DFT results

HSE06 gives LaPb$_{2}$ intermetallic [I4$_{1}$/amd] a density of states N(E) averaged over approximately E$_{F}$ ± 0.2 eV of 0.430 states/eV per atom. optB88-vdW predicts that WIr$_{4}$Al$_{5}$ intermetallic [P4/mmm] has a density of states N(E) averaged over approximately E$_{F}$ ± 0.2 eV of 0.441 states/eV per atom. r²SCAN predicts that 1T-TaS$_{2}$ ((0001) in-plane biaxial strain of +2.4%, no out-of-plane cell relaxation) has a density of states N(E) averaged over approximately E$_{F}$ ± 0.2 eV of 0.623 states/eV per atom and a Fermi velocity averaged over the Fermi surface of 4.538 10⁵ m/s. LDA gives La3Zn [P4/mmm] a density of states N(E) averaged over approximately E$_{F}$ ± 0.2 eV of 1.295 states/eV per atom and a Fermi velocity averaged over the Fermi surface of 3.283 10⁵ m/s. optB86b-vdW predicts that Pb2GeSn [R-3m] has a density of states N(E) averaged over approximately E$_{F}$ ± 0.2 eV of 0.220 states/eV per atom. HSE06 predicts that HfTiCSb [P-6m2] has a density of states N(E) averaged over approximately E$_{F}$ ± 0.2 eV of 0.446 states/eV per atom. r²SCAN gives Ag$_{5}$Pt intermetallic [Pmmm] a density of states N(E) averaged over approximately E$_{F}$ ± 0.2 eV of 0.273 states/eV per atom. HSE06 predicts that Hf4CuGeN2 [P-6m2] has a density of states N(E) averaged over approximately E$_{F}$ ± 0.2 eV of 0.269 states/eV per atom. GGA-PBEsol gives TiFeCoSi [F-43m] (on the lattice of CrFeCoSi) a density of states N(E) averaged over approximately E$_{F}$ ± 0.2 eV of 0.504 states/eV per atom, a Fermi velocity averaged over the Fermi surface of 2.177 10⁵ m/s, a spin polarization around the Fermi energy of 85.95 % and a maximum spin magnetic moment on a single atom of 0.573 μ_B. vdW-DF-cx gives IrAg$_{2}$CuAl$_{4}$ intermetallic [P3m1] (-0.8% uniaxial deformation along [11$\bar{2}$0]) a density of states N(E) averaged over approximately E$_{F}$ ± 0.2 eV of 0.233 states/eV per atom. LDA (VWN) predicts that Pt5AlGa [P4/mmm] has a density of states N(E) averaged over approximately E$_{F}$ ± 0.2 eV of 0.743 states/eV per atom. r²SCAN+D3(BJ) predicts that ScTiP2 [R-3m] (at 5 GPa) has a density of states N(E) averaged over approximately E$_{F}$ ± 0.2 eV of 0.471 states/eV per atom and a Fermi velocity averaged over the Fermi surface of 4.750 10⁵ m/s.